First-principles data

| Formula | Space group | Case | Functional | Remark | Defect formation enthalpy ΔH_f [eV] |
|---|---|---|---|---|---|
| SnGe3S2Se2 | Pm | Sn_Ge× defect (site 4 of 4), relative to the pure elements, supercell of 32 atoms | r²SCAN+rVV10 | - | -0.44 |
| Nb2S3Se | P3m1 | S_Se× defect (site 1 of 2), relative to the pure elements, supercell of 36 atoms | MACE-MPA-0 (machine-learned potential) | doubtful: it includes the strain energy of another functional's geometry | -0.38 |
| AgO | P42/mmc | neutral O vacancy, 32-atom cell, O-rich | r²SCAN | - | 0.59 |
| SnSSe | P3m1 | neutral F interstitial, 24-atom cell, from the pure elements | r²SCAN+rVV10 | doubtful: it includes the strain energy of another functional's geometry | -1.32 |
| K2PdC2 | P-3m1 | H_i× defect, relative to the pure elements, supercell of 30 atoms | PET-OMat-S (machine-learned potential) | - | 0.60 |
| WMoCSi | P3m1 | Vac_C× defect, relative to the pure elements, supercell of 36 atoms | GGA-PBEsol | - | 1.77 |
| dichromium pentafluoride | C2/c | Cu_i× defect, supercell of 28 atoms, under chromium-rich conditions | r²SCAN+rVV10 | doubtful: it includes the strain energy of another functional's geometry | 3.02 |
| MgCdTe2 | R3m | Cd_Te× defect (next to 1 Cd and 3 Mg), in-plane biaxial strain of -2%, (0001) orientation (pseudocubic {111}), 28-atom simulation cell, elemental phases as reference | GGA-PBEsol | - | 3.68 |
| TiTaSi4 | F222 | Ti_Ta× defect, relative to the pure elements, supercell of 36 atoms | GGA-PBEsol | - | -0.38 |
| A15 Nb3Pb | Pm-3n | Nb_Pb× defect, supercell of 32 atoms, under lead-rich conditions | MACE-MPA-0 (machine-learned potential) | - | -0.94 |
| Rb2Li2SeS | P21/m | neutral Se vacancy, 24-atom cell, from the pure elements | r²SCAN | - | 5.08 |
| WTiMo2Te8 | P3m1 | Ti_Mo× defect (site 1 of 2), relative to the pure elements, supercell of 36 atoms | vdW-DF-C09 | doubtful: it includes the strain energy of another functional's geometry | -0.82 |
| AlCu | P-1 | Vac_Al× defect (next to 6 Al and 6 Cu), supercell of 30 atoms, under aluminum-rich conditions | LAK | doubtful: it includes the strain energy of another functional's geometry | 1.15 |
| HfWO4 | P4/mmm | Vac_W× defect, relative to the pure elements, supercell of 24 atoms | PET-OMAD-S (machine-learned potential) | - | -1.26 |
| PbGeSi4 | P3m1 | neutral Si vacancy (site 2 of 4), 24-atom cell, from the pure elements | GGA-PBE | - | -0.03 |
| WMoS4 | P-6m2 | W_Mo× defect, relative to the pure elements, supercell of 24 atoms | optB88-vdW | doubtful: it includes the strain energy of another functional's geometry | 0.07 |
| SnGe3Si2N8 | R3m | neutral Sn-on-Si antisite (4-fold site), 28-atom cell, from the pure elements | PET-OMat-S (machine-learned potential) | - | 2.18 |
| InGaAl2N4 | I-4 | neutral Ga-on-In antisite, 32-atom cell, from the pure elements | GGA-PBEsol | doubtful: it includes the strain energy of another functional's geometry | -0.93 |
| zinc telluride | I-4m2 | Vac_Te× defect, in-plane strain: -1.2% biaxial, plane: (001), cell size: 32 atoms, μ_Zn at the Zn-rich limit | MACE-MPA-0 (machine-learned potential) | - | 1.96 |
| Ru2CoCuAl8 | P4/mmm | neutral Cu-on-Al antisite, 24-atom cell, from the pure elements | DFT-LDA | doubtful: it includes the strain energy of another functional's geometry | 0.77 |
| Mg2GaAl3O8 | P1 | Ga_Al× defect (site 2 of 3), relative to the pure elements, supercell of 28 atoms | DFT-LDA | doubtful: it includes the strain energy of another functional's geometry | 3.33 |
| Cu3Sn | P63/mmc | neutral N interstitial, 24-atom cell, Cu-rich | PET-OMat-S (machine-learned potential) | - | 2.12 |
| L12 Fe3Pd | - | Vac_Pd× defect, supercell of 32 atoms, under palladium-rich conditions | GGA-PBE | - | 2.26 |
| Ti6AlTlN2 | Fm-3m | Vac_Tl× defect, relative to the pure elements, supercell of 40 atoms | DFT-LDA | doubtful: it includes the strain energy of another functional's geometry | 2.78 |
| Cu4SbAs | P4mm | neutral Cu-on-As antisite, 24-atom cell, from the pure elements | MACE-MPA-0 (machine-learned potential) | - | 0.64 |
| rutile vanadium(IV) oxide | P42/mnm | Va_V× defect, supercell of 24 atoms, under vanadium-rich conditions | GGA-PBEsol | - | 4.82 |
| Cd4S3Se | P3m1 | neutral Cd vacancy (site 1 of 4), 32-atom cell, from the pure elements | MACE-MPA-0 (machine-learned potential) | - | 2.69 |
| SrCu2O3 | Cmmm | Vac_Sr× defect, relative to the pure elements, supercell of 36 atoms | r²SCAN | - | 6.30 |
| CdSnCl6 | - | neutral Cl-on-Sn antisite in a sheet, 32-atom cell, from the pure elements | PET-OMat-S+D3(BJ) (machine-learned potential) | - | 7.17 |
| FeMn | Pm-3m | Vac_Fe× defect, supercell of 32 atoms, under iron-rich conditions | MACE-MPA-0 (machine-learned potential) | - | 1.51 |
| MgZn5O6 | P3m1 | Vac_Zn× defect (site 5 of 5), relative to the pure elements, supercell of 36 atoms | PBEsol+D3(BJ) | doubtful: it includes the strain energy of another functional's geometry | 6.30 |
| GaAl3As4 | P2/m | Vac_Al× defect (site 1 of 3), relative to the pure elements, supercell of 32 atoms | PET-MAD-S 1.6 (machine-learned potential) | - | 1.28 |